GePtF6 (space group R-3m) was studied in SevenNet-0 (machine-learned potential), where its heat of formation equals -1.42 eV/atom.